Computed values

Hg2Zn5STe6 (R3m); rev-vdW-DF2 (remark: doubtful: it includes the strain energy of another functional's geometry); ΔEf: -0.33 eV/atom
SrNiMnZn (R3m); DFT (r2SCAN); total magnetic moment per atom: 1.05 μ_B/atom
SnGeSSe (Pmmn); DFT (PBEsol) (remark: without LO-TO splitting); highest optical phonon frequency at Γ: 183 cm^-1
Li3Zn (I4/mmm); DFT (r2SCAN); density of states N(E) averaged over approximately EF ± 0.2 eV: 0.367 states/eV per atom; mean Fermi velocity ⟨vF⟩: 8.923 10⁵ m/s